Calculated properties

Q: What does r2SCAN with the RPA's correction give for a neutral platinum monovacancy in NdPt3Al2 in P6/mmm?
A: The energy of a vacancy of Pt with the RPA's correction is 2.66 eV.

Q: What does r2SCAN with the RPA's correction give for a neutral platinum monovacancy in CoPt7 in Fm-3m?
A: The energy of a vacancy of Pt with the RPA's correction is 1.63 eV.